Computed values

GaAl5As6 (Pmm2, no. 25), -1.2% biaxial strain parallel to (001) by PET-OMAD-S (machine-learned potential) -> E_strain 2.050 meV atom⁻¹, ⟨σ∥⟩ (tension positive) -1.211 GPa
XeF3 (P21/c) by PET-MAD-S 1.6+D3(BJ) (machine-learned potential) -> mean atomic volume 18.1 Å³/atom